First-principles data

monoclinic C6H6CuN2O4 (No. 15) by r²SCAN+rVV10 => elastic stiffness constant C44 15.1 GPa, elastic stiffness constant C55 6.7 GPa, elastic stiffness constant C66 34.0 GPa, elastic stiffness constant C15 -2.9 GPa, elastic stiffness constant C25 -7.5 GPa, elastic stiffness constant C35 -6.3 GPa